## rhombohedral Pb2PoS in R-3m
r²SCAN results
remark: without spin-orbit coupling
computed band gap: 0.34 eV

## hexagonal sodium lithium sulfide NaLiS in P63/mmc
r2SCAN+rVV10 results
formation energy: -1.36 eV per atom